the reaction Ru(CH2CHCHCH2)(PhEt)* + O* → Ru(CH2CHCHCH2)* + cyclo[C(CH2CH3)CH(O)CHCHCHCH]* on Ru(10-11), PhEt: ethylbenzene; harmonic transition-state theory on optB88-vdW//rev-vdW-DF2 (remark: the same calculation in rev-vdW-DF2 missed its lab check on barriers; an adsorbate's ring lies on the surface, and has nearly left its metal; a lower path, on which other bonds change too, may exist; further bonds break past the saddle); log10 of the forward rate constant in s⁻¹ (200 °C, per site at unit coverages) -22.0; log10 of the forward rate constant in s⁻¹ (300 °C, per site at unit coverages) -15.6; log10 of the forward rate constant in s⁻¹ (400 °C, per site at unit coverages) -11.1
reaction Ir(EtCp)(cod)* + O* → Ir(EtCp)* + cyclo[CH(O)CH2CH2CHCHCH2CH2CH]* on Ir(111) precovered with 5.0 O per nm², 1.61 nm² cell, cod: 1,5-cyclooctadiene; harmonic transition-state theory on optB88-vdW//rev-vdW-DF2 (remark: the same calculation in rev-vdW-DF2 missed its lab check on clean surfaces' barriers; DFT didn't follow the whole path; may be too fast, as any rise to the separated fragments isn't counted); log10 of the forward rate constant in s⁻¹ (200 °C, per site at unit coverages) -7.3; log10 of the forward rate constant in s⁻¹ (300 °C, per site at unit coverages) -3.5; log10 of the forward rate constant in s⁻¹ (400 °C, per site at unit coverages) -0.9